Simulation summary

Li-Co-Pt-Ga compound Li3Co2Pt7Ga4 (space group P4/nmm), double counting: fixed, bands: r2scan, kelvin: 600 by r2SCAN+DMFT at 600 K with a fixed double counting, paramagnetic → paramagnet's gap by DMFT 0.0 eV, paramagnet's largest lasting local moment along one axis by DMFT 1.22 μB, largest instantaneous local moment along one axis by DMFT 1.75 μB
PdPt3Cu6 (space group P21/m) by r2SCAN → bulk modulus 195 GPa